DFT results

CsRbNiI$_{5}$ in Imm2, No. 44 | WC (remark: doubtful: it includes the strain energy of another functional's geometry) | enthalpy of formation: -1.08 eV per atom
Cu$_{2}$CoAl$_{2}$ in I4/mmm, No. 139 | HSE | magnetization M: 0.41 μB/atom